Calculated properties

| compound | symmetry | system | theory | formation energy [eV per atom] |
|---|---|---|---|---|
| BNiSe | P2₁3 | - | PBE | 0.4 |
| Rb2GeBr6 | P63mc | - | r²SCAN+rVV10 | -1.2 |
| B₆CrVW₂ | Amm2 | - | r²SCAN | -0.5 |
| Na2Pd2In | C2/c | no spin | r²SCAN | -0.3 |
| K₂Mn₃O₉V₂ | P3̄m1 | - | r²SCAN+U | -2.2 |
| Cl₅Cs₄Rb | I4/m | - | PBE | -2.0 |
| CdF₆Th | Cmmm | - | r²SCAN | -3.7 |
| F₆ThTl₂ | P6̄2m | - | r²SCAN+rVV10 | -3.4 |